crystal  method  remark  ΔE‡ from the separately adsorbed reactants [eV]
reaction CH3C(C)CHC(CH)CH3* + O* → CH3C(CH)CHC(C)CH2* + OH* on the Ru(10-15) surface  rev-vdW-DF2  this method missed its lab check  1.32
reaction MoH2(EtCp)2* + O* → MoH2(EtCp)* + cyclo[C(CH2CH3)(O)CHCHCHCH]* on Mo(110)  RPBE//rev-vdW-DF2  the saddle is only one stage's, and another may be higher; the barrier may be too low, as DFT didn't follow the whole path; DFT didn't follow the whole path  2.04
reaction CHCHC(O)CHCC* + O* → CCHC(O)CHCC* + OH* on the Rh(211) surface  RPBE//rev-vdW-DF2  -  1.65